Calculated properties

| Crystal | Space group | Case | Method | Remark | Result |
|---|---|---|---|---|---|
| TaFeGe | P-62m | - | DFT-PBEsol | - | V/N 13.7 Å³/atom |
| GeP | - | atomically thin sheet, biaxially strained in plane by +1.5% | WC | - | computed E_g 1.60 eV |
| hexagonal CuFeP | P-62m | - | DFT-PBEsol | - | computed E_g 0.00 eV |
| MoS2 | - | sheet | SCAN | - | E_vac − E_CBM 4.41 eV |
| NbWS4 | - | sheet, +1% uniaxial strain in its plane, at right angles to a shortest lattice vector | DFT-PBE | - | DOS near E_F (about ±0.2 eV) 0.449 states/eV per atom |
| tetragonal KLiSe | P4/nmm | - | DFT-PBEsol | without LO-TO splitting | highest Γ-point phonon frequency 370 1/cm |
| CrTaS4 | P-6m2 | - | rev-vdW-DF2 | - | elastic stiffness constant C33 55.95 GPa; elastic stiffness constant C44 11.03 GPa; ν (Hill average) 0.260 |
| rhombohedral In3GaN2As2 | R3m | - | vdW-DF-C09 | - | DOS near E_F (about ±0.4 eV) 0.132 states/eV per atom |
| cubic PbGe | F-43m | (110)-plane biaxial strain: +2.25% | WC | - | DOS near E_F (about ±0.2 eV) 0.227 states/eV per atom; ⟨v_F⟩ 7.625 10⁵ m/s |
| orthorhombic MoReS2Te2 | Imm2 | (001)-plane biaxial strain: +2.4% | DFT-PBEsol | - | V/N 21.6 Å³/atom |
| YAg2 | I4/mmm | - | PET-OMAD-S (machine-learned potential) | - | lowest ω_opt(Γ) (< 0 if imaginary) 109.8 1/cm |
| cubic BaSrCr2O6 | Fm-3m | - | DFT-PBE | not the ground state | net spin moment 0.40 Bohr magnetons per atom |